First-principles data

At the HSE06 level, Cu2MgGeSe4 (space group I-4) shows a calculated band gap of 1.39 eV. At the optB86b-vdW level, SeSi2 (space group No. 59) shows a formation energy of -0.06 eV per atom. According to r²SCAN, CaY (space group No. 166) has a shear modulus of 16 GPa and a Young's modulus of 40 GPa. According to the study of a defect (r²SCAN, against HSE06's band edges), Cd_In in ordered CuIn0.5Al0.5Se0.5S1.5 (space group No. 1) has a defect's formation energy in mid-gap, under the growth that favours it of 0.16 eV. At the r²SCAN level, Al35MoN36 (space group No. 156) shows a density of 3.40 g/cm³, an energy above competing phases of 51 meV/atom and a cohesive energy of 5.77 eV/atom. According to r²SCAN+U, a (001)-oriented surface of Ni2O8Te3 (space group No. 15) has a surface energy of 0.52 J/m². According to r²SCAN, Ga2GeO5 (space group Pnnm) has a shear modulus of 63 GPa and a Young's modulus of 163 GPa. According to r²SCAN, NbTa2 (space group No. 164) has a formation energy of -0.01 eV per atom. According to HSE06, I6Li2Tc (space group No. 148) has a calculated band gap of 1.80 eV. At the r²SCAN level, BCu2GaSe4 (space group No. 82) (remark: no self-trapped carrier was found) shows a hole self-trapping energy of 0.00 eV. According to HSE06, Bi2InNbO7 (space group No. 74) has a magnetic moment of 0.00 μB per atom. According to r²SCAN, the (110) surface of wolframite-type ScTaO4 (space group P2/c) has a surface energy of 1.35 J/m².